ωB97M-V/SMD//B3LYP-D4 with no outer waters run on Sn(C6H4O2)2²⁻ ion in water solution, distorted seesaw, singlet, ligand bound by 4 phenolic O; ligand, in any protonation state: catecholate finished: Sn partial atomic charge (IAO) = 0.95 e, mean intrinsic atomic orbital charge per catecholate ligand = -1.48 e
ωB97M-V/SMD//B3LYP-D4 with no outer waters run on aqueous [Sn(C2H4NO2)(OH)(H2O)], distorted seesaw, singlet, ligand bound by 1 amine N and 1 carboxyl O; ligand, in any protonation state: glycinate finished: Sn partial atomic charge (IAO) = 1.06 e, IAO charge on the glycinate ligand = -0.52 e, IAO charge on the hydroxide ligand = -0.62 e, total IAO partial charge of the H₂O ligand = 0.08 e, IAO partial charge of the most positively charged hydrogen atom = 0.420 e